Computed values

We ran HSE06 on Pd on Zr's site in HfZrO4 in P-1 (an ordered alloy) (remark: less sure for a partly filled d or f shell; the host's gap may be too narrow) and found that its (2−/3−) level relative to the valence band maximum is 4.33 eV, its (2−/3−) level's depth below the conduction band minimum is 1.12 eV, its (3−/4−) level relative to the valence band maximum is 5.02 eV and its (3−/4−) level's depth below the conduction band minimum is 0.43 eV.
When Sn-doped InAlP2 (P-4m2, 1.4×10²¹ cm⁻³, 12.5% of Al sites substituted) (ordered alloy supercell, periodic charge-neutral doping, pristine r2SCAN lattice constants, SOC not included) is calculated with TASK on r2SCAN geometries (remark: not checked against measurements; its carriers are neither clearly free nor bound), the change in VBM energy due to doping, with the host atom cores as reference is -0.040 eV, the retained spectral weight at the valence band maximum (VBM) is 97 %, the Sn share of the VB edge is 1.1 %, the valence band edge spin splitting (minority minus majority) is 0.044 eV, the host-core-aligned shift of the conduction band minimum (CBM) with doping is -0.071 eV and the conduction-band-edge spectral weight after doping is 98 %.
We ran r2SCAN on HSE06 geometries on N on O's site next to Si on Al's site in alpha-Al2O3 in R-3c (charge -1, spin 1/2, about C1 symmetry, nucleus: N with 1 Si at 1.68 Å and 3 Al at 1.85 to 1.96 Å, part of the defect, 1.68 Å from the atom with the most spin) (remark: this charge is never the stable one; in a test radical the isotropic part was over 25% off the all-electron value) and found that its ¹⁴N isotropic hyperfine coupling constant is 20.9 MHz and its ¹⁴N anisotropic hyperfine constant b (A∥ = a + 2b) is 2.38 MHz.
When the C_As-V_As associate in zincblende gallium(III) arsenide in #216 (spin-polarized, total moment 1 μB at charge state +1 and 0 μB at charge state 0) is calculated with HSE06 (remark: one charge is never the lowest (negative U); one vibration describes it poorly; from an extrapolated curve; such barriers missed their lab check, and real ones can be far lower), the hole capture barrier from Marcus theory (initial charge state 0) is 0.15 eV.
When the Mg_La defect in cubic lanthanum(III) oxide (substitutional site 8a, coordination number 6 with O ligands, mean bond length at the site 2.45 Å) is calculated with DD-RSH-CAM, the Mg–O nearest-neighbour bond length for charge +2 is 1.97 angstrom, the magnitude of the Mg displacement from its lattice site for defect charge +2 is 0.76 angstrom, the Mg–O nearest-neighbour bond length for charge +1 is 2.06 angstrom, the magnitude of the Mg displacement from its lattice site for defect charge +1 is 0.56 angstrom, the Mg–O nearest-neighbour bond length for charge -1 is 2.02 angstrom and the magnitude of the Mg displacement from its lattice site for defect charge -1 is 0.57 angstrom.
We ran B3LYP-D4/C-PCM on the second transition state in the aqueous cleavage of the Zn-Te bond of Zn(OH)(H2O)2-TeH (a cluster model of ZnTe) by H3PO4 (3 further explicit waters, etchant at 1 mol/L, a path on which the metal first binds the new group; at this point: Zn-Te breaks) and found that its Zn–Te(leaving group) distance is 3.563 angstrom and its imaginary frequency magnitude is 42 cm^-1.
We ran RPBE on r2SCAN geometries on germanium diffusing by the vacancy mechanism in molybdenum hemicarbide (Mo2C) in #60 (on the Mo site, paired with a V_Mo, axes a < c < b) (remark: not checked against measurements; activation energies built on it missed their lab check) and found that its migration energy along [001] is 3.39 eV, its upper bound on the migration barrier within the (010) plane is 3.44 eV, its upper-bound activation energy for migration in three dimensions is 3.49 eV and its E_saddle,max (solute hops) − E_min (solute–vacancy pair) is 3.39 eV.
We ran r²SCAN on the P_Si-V_Hf associate in zircon-type hafnium orthosilicate (net charge -3 e) and found that its net Bader charge of one hafnium atom located 4.5 Å from the centre of the defect is 2.72 e and its average Bader charge of 2 O atoms 4.5 Å from the defect center is -1.48 e.
When the gas-phase protolysis MoF5 + HCOOH → Mo(HCOO)F4 + HF is calculated with ωB97M-V//ωB97X-D3(BJ) (remark: this method missed its lab check on transition metals' reaction enthalpies), the enthalpy change from reactants to products at 298 K is -20.8 kJ mol⁻¹, the reaction Gibbs free energy (T = 100 °C, p = 1 bar) is -3.4 kJ mol⁻¹, the reaction Gibbs free energy (T = 200 °C, p = 1 bar) is 0.5 kJ mol⁻¹, the reaction Gibbs free energy (T = 300 °C, p = 1 bar) is 4.2 kJ mol⁻¹ and the reaction Gibbs free energy (T = 400 °C, p = 1 bar) is 7.7 kJ mol⁻¹.
When the reaction O-H* + O-Co(iPr-amd)* → (O)2Co* + HiPr-amd (later ligand exchange; following O-H* + Co(iPr-amd)2 → O-Co(iPr-amd)* + HiPr-amd; the grafted Co is bonded to one O of the surface; iPr-amd = N,N'-diisopropylacetamidinato) on a-SiO2 surface, OH coverage 4.1 nm⁻² (1.45 nm² slab cell) is calculated with r2SCAN+rVV10 (remark: its electronic state is in doubt; may be largely strain; one patch of a glass that a learned potential made; the initial surface has a lower form; the reference surface isn't in its lowest form), the zero-point energy correction to the reaction energy to the separated products is 0.03 eV.
When the reaction of adsorbed cyclo[C(CH2CH2)CHCHCHCH] with adsorbed O to adsorbed cyclo[C(CH2CH)CHCHCHCH] and OH on Ir(100) is calculated with optB88-vdW//rev-vdW-DF2 (remark: the same calculation in rev-vdW-DF2 missed its lab check; a lower minimum lies just before the saddle), the transition-state energy relative to the separately adsorbed reactants is 0.80 eV.
When a single adatom of Fe on a one-layer-thick WS2 sheet is calculated with r2SCAN+rVV10 (remark: this method missed its lab check on barriers), the Ed (hopping, easiest direction) is 0.844 eV.
When a free-standing (100) film of 5 cation layers cut from non-polar orthorhombic (Pbcn) ZrO2 (indexed on a 5.0 × 5.6 × 5.2 Å cell, bare) is calculated with r2SCAN+rVV10 (remark: not checked against measurements; the Pbcn crystal isn't quite a minimum; it may have no barrier to the lower form; only metastable), the E − E_min (E_min: lowest energy found for this film) is 198 meV per cation.
We ran HSE06 on r2SCAN geometries on phosphorus on the silicon sublattice at the Si core of a vacancy-type Frank partial in carborundum (SiC) in #186 (4H polytype, b = 1/4[0001], line direction ⟨11-20⟩, fault plane (0001), lowest-energy core found, one defect every 12.3 Å along the line) (remark: not checked against measurements) and found that its thermodynamically stable defect charge state at the core, midgap Fermi level is 1 e, its most stable charge state in the bulk with the Fermi level at mid-gap is 1 e, its (+1/0) transition level above the bulk valence band maximum for the defect at the dislocation core is 1.78 eV and its (0/-1) transition level above the bulk valence band maximum for the defect at the dislocation core is 2.00 eV.
We ran r2SCAN-D4/SMD//B3LYP-D4 with 12 explicit outer waters on the reaction [TeF(OH)3(H2O)](aq) ⇌ [TeOF(OH)2]⁻(aq) + H2O + H⁺(aq) (remark: the same calculation in ωB97M-V/SMD missed its lab check; the method's mean absolute error on like measurements is 2.6 log units; a species may have a lower form) and found that its −log Ka at 25 °C is 2.3.
We ran optB88-vdW//rev-vdW-DF2 on CH3CHNCH3 on the Al/Cu-terminated η2-CuAl(001) surface, with a the longest and b the shortest cell axis (remark: the same calculation in rev-vdW-DF2 missed its lab check on binding energies) and found that its adsorption free energy in the harmonic approximation at 200 °C and 10 Pa is -0.55 eV, its adsorption free energy in the harmonic approximation at 300 °C and 10 Pa is -0.26 eV and its adsorption free energy in the harmonic approximation at 400 °C and 10 Pa is 0.02 eV.